- LaAgF4 (space group P4/mmm, tetragonal): r²SCAN with spin–orbit coupling r2SCAN Eg w/ SOC 3.12 eV
- Cs4V2O7 (space group C2/m, monoclinic): r²SCAN with spin–orbit coupling r2SCAN Eg w/ SOC 3.95 eV
- Rb2AuSbS4 (space group Pbcm): r²SCAN with spin–orbit coupling r2SCAN Eg w/ SOC 1.73 eV
- YAgTe2 (space group P3m1, trigonal): r²SCAN with spin–orbit coupling r2SCAN Eg w/ SOC 1.09 eV
- Ba3Y2MoO9 (space group P-3m1, trigonal): r²SCAN with spin–orbit coupling r2SCAN Eg w/ SOC 2.24 eV
- C10H12AgN7O3 (space group P-1, triclinic): r²SCAN with spin–orbit coupling r2SCAN Eg w/ SOC 2.58 eV
- CaYCuSe3 (space group P21/m, monoclinic): r²SCAN with spin–orbit coupling r2SCAN Eg w/ SOC 0.81 eV
- InBrF2 (space group C2/m, monoclinic): r²SCAN with spin–orbit coupling r2SCAN Eg w/ SOC 3.37 eV
- RaAlSi5O2N7 (space group P1, triclinic): r²SCAN with spin–orbit coupling r2SCAN Eg w/ SOC 4.37 eV
- SrCaBiI (space group R-3m): r²SCAN with spin–orbit coupling r2SCAN Eg w/ SOC 1.75 eV
- KMoO2(PO4) (space group Fddd, orthorhombic): r²SCAN with spin–orbit coupling r2SCAN Eg w/ SOC 3.16 eV
- CsKBeH4 (space group Cmcm): r²SCAN with spin–orbit coupling r2SCAN Eg w/ SOC 4.27 eV
- BaTcO4Cl (space group C2/m, monoclinic): r²SCAN with spin–orbit coupling r2SCAN Eg w/ SOC 2.08 eV
- C2H18CdN2O12S2 (space group P-1, triclinic): r²SCAN with spin–orbit coupling r2SCAN Eg w/ SOC 5.47 eV
- C5H5AgN2O4 (space group C2/c, monoclinic): r²SCAN with spin–orbit coupling r2SCAN Eg w/ SOC 2.85 eV
- C4H4CaO6 (space group C2/c, monoclinic): r²SCAN with spin–orbit coupling r2SCAN Eg w/ SOC 5.01 eV